Computed values

[CCSD(T)//ωB97X-D3(BJ)] electron-impact dissociative attachment of SbClBr2 gas forming SbClBr and Br⁻ (remark: not checked against measurements): thermochemical onset at 0 K = -0.52 eV
[r²SCAN+rVV10] initially bare α-quartz SiO2(0001), closed by siloxane bridges, after adsorbing 7.0 HCl per nm², 1.44 nm² cell (remark: a rebuilt layer, which a real surface needn't reach): modification-induced vacuum level shift, measured against the potential deep inside the slab = -0.55 eV
[HISS] vacant N site near the junction of Si4O5N2 with the (001) surface of Si, layer: amorphous Si4O5N2, distance from interface 1: 3.4 Å, bonded atoms: 3 Si (remark: one site in one model; the defect moves or rebonds away from this site; includes a wider rearrangement of the stack; the same calculation in HSE06 missed its lab check): Hubbard U of the defect level, U_eff, with q = 0 as the middle charge state = -0.06 eV
[transition-state theory on rev-vdW-DF2//r²SCAN+rVV10] a-HfO2 with a surface OH coverage of 6.7 per nm², reaction Ru(tmm)(CO)3 → Ru(tmm)(CO)2* + CO (Ru(tmm)(CO)3 = tricarbonyl(trimethylenemethane)ruthenium) at a full inhibitor layer of bis(dimethylamino)dimethylsilane (bound by SiMe2(NMe2)2 + H* → SiC4H12N* + C2H7N; 1.7 per nm²), at a gas pressure of 10 Pa, in a 1.19 nm² simulation cell (remark: not checked against measurements; one patch of a glass that a learned potential made; with estimated vibrations): Arrhenius activation energy at 250 °C, relative to the adsorbed state = 2.09 eV, lg(k/s⁻¹) for the reaction starting from the adsorbed state, 250 °C = -7.0, decadic logarithm of the reverse reaction rate constant, k in s⁻¹, at 250 °C = 12.0, log10 of the reactive sticking probability at 250 °C = -21.9
[r²SCAN with HSE06 band edges] wurtzite gallium(III) nitride (P63mc), substitutional S on the N site (S(N)), atoms exchanged with reservoirs of the pure elements (remark: not converged with the cell's size; not checked against measurements): E_form (EF at midgap) = 0.59 eV, favored charge state for the Fermi level at the gap center = 1 e
[r²SCAN+rVV10] Si(100)-(2×1) with 0.5 ML NH2 and 0.5 ML H (one of each on every dimer, NH2 all on one side of the row), loss peak (mostly the Si-H stretch of SiH bonded to three Si) in the infrared difference spectrum (after less before, reacting groups only, field normal to the surface, 20 cm-1 line width) of the step N-H* + SiMe3(NMe2) → N-SiMe3* + HNMe2, 1.2 nm² surface cell (remark: not checked against measurements; this method's intensities are noisy on Si and Ge, and weak ones by twofold or more; the product may have lower forms): IR band strength lost per cell, taken as that of one line with the same peak amplitude = 22 km/mol
[r2SCAN meta-GGA] α-aluminum oxide (R-3c), substitutional Ru on the Al site (Ru(Al)), total magnetic moment 1 μB for q = -4 and 0 μB for q = -5 (remark: one charge is never the lowest (negative U); an unsure charge correction; such energies were too low in their lab check): vertical photoionisation energy for electron release from charge state -5 = 1.68 eV, vertical transition energy for radiative hole capture, initial charge state -5 = 5.47 eV
[HSE06 on r²SCAN geometries] a-GaZnO (Ga:Zn = 1:5), Zn atom (bonded to 4 O at 1.96 to 2.17 Å), pristine, quenched model 1 (remark: such values missed their lab check; a learned potential made the glass; the sign means little, as η is near 1): ⁶⁷Zn C_Q = -15.3 MHz
[CCSD(T)//ωB97X-D3(BJ)] dissociative electron ionisation of an isolated Ni(O)H molecule giving neutral NiH, O⁺ and 2 outgoing electrons (remark: not checked against measurements; a ground state's spin is unsure): thermochemical onset at 0 K = 16.49 eV
[scalar-relativistic r²SCAN] free pair of neutral argon and krypton atoms, lowest electronic state found, head-on collision, vs. center-of-mass energy (remark: this method missed its lab check on noble gases' repulsion below 80 eV): turning-point distance for a collision energy of 1000 eV = 0.537 angstrom, turning-point distance for a collision energy of 3000 eV = 0.3621 angstrom
[ωB97M-V//ωB97X-D3(BJ)] gaseous As(OMe), name: methoxoarsenic: contribution of arsenic 4p atomic orbitals to the molecular orbital that loses an electron on vertical ionization = 80 %, contribution of oxygen 2p atomic orbitals to the molecular orbital that loses an electron on vertical ionization = 17 %, rms radius of the hole orbital for vertical ionization = 1.6 angstrom
[HSE06 hybrid DFT] P42/nmc tetragonal Hf0.5Zr0.5O2 containing 12.5% gallium and 12.5% niobium on the metal sites, relaxed lattice parameters and positions (zero stress), one Hf12Zr12Ga4Nb4O64 SQS, no configurational averaging (remark: not checked against measurements; the tetragonal cell is distorted, and is tetragonal only on average): shortest cell edge in the pseudocubic setting = 5.020 angstrom, intermediate pseudocubic lattice parameter = 5.032 angstrom, longest cell edge in the pseudocubic setting = 5.311 angstrom
[HSE06 on r²SCAN+rVV10 geometries] 5-layer stack of InSe in AbbA BccB CaaC AbbA BccB stacking, stacking order: bottom → top, anions: uppercase (remark: not checked against measurements): VBM energy at 0.09 of the Γ→M path referenced to the vacuum level above = -5.874 eV, layer-projected weight of the valence band maximum (VBM) on layer 1 from the bottom = 10 %, layer-projected weight of the valence band maximum (VBM) on layer 2 from the bottom = 25 %, layer-projected weight of the valence band maximum (VBM) on layer 3 from the bottom = 32 %, layer-projected weight of the valence band maximum (VBM) on layer 4 from the bottom = 24 %, layer-projected weight of the valence band maximum (VBM) on layer 5 from the bottom = 9 %
[r²SCAN+rVV10//rev-vdW-DF2] decomposition of chemisorbed or physisorbed NHCHCHNH to surface-bound NHCHCHN and H on Al/Ni-terminated NiAl(110) (remark: not checked against measurements): surface reaction energy ΔE, each adsorbate in its own cell = -0.30 eV
[LAK on r²SCAN geometries] a-InZnO (In:Zn = 1:5), Zn atom (neighbours O at 1.88, 1.93 and 1.95 Å; H at 1.74 Å; nearest metal Zn at 2.92 Å; 1.74 Å from the defect) at interstitial H (charge 0; as H on metal; nearest metals Zn at 1.7 Å, Zn at 1.7 Å, Zn at 2.4 Å, Zn at 2.5 Å and Zn at 2.9 Å) (remark: a learned potential made the glass; the structure isn't a minimum in HSE06; the isotropic part lacks core polarization; this form is never the stable one in HSE06): a_iso(⁶⁷Zn) = -35.2 MHz, ⁶⁷Zn hyperfine tensor eigenvalue closest to zero = -19.1 MHz, ⁶⁷Zn HFC tensor principal value of intermediate magnitude = -39.7 MHz, largest-magnitude principal value of the ⁶⁷Zn hyperfine tensor = -46.9 MHz
[r2SCAN meta-GGA] a-Ga2O3, Ga atom (bonded to 5 O; 3.09 Å from the defect) at an O vacancy holding one H (charge -1; as H on metal; the missing O was bonded to 3 Ga; nearest metals Ga at 1.6 Å, Ga at 1.6 Å, Ga at 2.1 Å, Ga at 3.3 Å and Ga at 3.4 Å) (remark: not checked against measurements; a learned potential made the glass; metals trap two of the electrons, and in HSE06 such forms are almost never as stable as charge +1; without the cell's charged background, about 0.2 eV higher per unit of positive charge; with the core hole its sign may differ): initial-state ΔBE(Ga 1s) vs. the Ga mean in the defect-free film = -0.02 eV, initial-state Ga 1s core-level binding energy shift relative to the same atom in the defect-free structure = -0.07 eV